DFT results

revPBE predicts that a nanosheet of SnHfSiGeTe8 (remark: doubtful) has an ionisation energy of 4.59 eV.
PBE gives a nanosheet of ordered InTe0.5Se0.5 (remark: doubtful) an ionisation energy of 5.45 eV.
HSE06@PBE gives a nanosheet of PbSnSSe (biaxial in-plane strain ε = -1.5%) (remark: doubtful) an ionisation energy of 4.71 eV.
PBE gives a nanosheet of ordered W0.5Mo0.5O3 (biaxial in-plane strain ε = +1.6%) (remark: doubtful) an ionisation energy of 8.22 eV.
HSE06@PBE predicts that a nanosheet of Mo3SSe5 (remark: doubtful) has an ionisation energy of 5.42 eV.
TPSS gives a sheet of GeSb2Se2Te2 (-0.75% biaxial strain in its plane) (remark: doubtful) an ionisation energy of 5.65 eV.
HSE06+D3(BJ) gives a nanosheet of Bi3SbS6 (remark: doubtful) an ionisation energy of 6.45 eV.
rev-vdW-DF2 predicts that a nanosheet of Bi2SnSe4 (remark: doubtful) has an ionisation energy of 5.15 eV.
PBE predicts that a sheet of MoSeTe (remark: doubtful) has an ionisation energy of 5.50 eV.
LDA gives a nanosheet of PtHfS2Se2 (biaxial in-plane strain ε = +0.8%) (remark: doubtful) an ionisation energy of 6.02 eV.
HSE03 gives a nanosheet of SnGePCl (biaxial in-plane strain ε = +0.75%) an ionisation energy of 5.75 eV.
LAK predicts that a nanosheet of platinum diselenide (PtSe2) has an ionisation energy of 6.02 eV.
r²SCAN predicts that a nanosheet of NbGaS2Se2 (remark: doubtful) has an ionisation energy of 5.75 eV.
HSE06 gives a nanosheet of gallium selenide (GaSe) an ionisation energy of 6.38 eV.
LDA predicts that a nanosheet of antimony selenide (Sb2Se3) has an ionisation energy of 5.33 eV.
r²SCAN gives a nanosheet of SnZrS4 (uniaxial ΔL/L_0 = +2.4% along the in-plane direction orthogonal to a shortest lattice vector) an ionisation energy of 6.90 eV.
r²SCAN gives a sheet of Y2OSe2 (on the lattice of Bi2OSe2) an ionisation energy of 4.88 eV.
optB86b-vdW gives a nanosheet of PtZrSn2S4Se4 an ionisation energy of 6.11 eV.
PBEsol gives a sheet of LiAlBr4 an ionisation energy of 6.66 eV.
PBEsol gives a nanosheet of Au2HgSiS4 an ionisation energy of 5.34 eV.
PBEsol gives a nanosheet of tungsten disulfide (WS2) an ionisation energy of 5.70 eV.
PBE predicts that a nanosheet of germanium monosulfide (GeS) has an ionisation energy of 5.12 eV.
PBE predicts that a nanosheet of ordered W0.5Mo0.5Te2 has an ionisation energy of 4.78 eV.
r²SCAN predicts that a nanosheet of tungsten diselenide (WSe2) has an ionisation energy of 5.33 eV.